We ran r2SCAN meta-GGA on Fe5Ag4 (No. 139) and found that its maximum local magnetic moment is 2.99 μB, its μ_0M_s is 1.29 T, its Fermi-level spin polarization magnitude is 53 % and its min(E_non-FM) − E_FM is 5 meV per magnetic atom.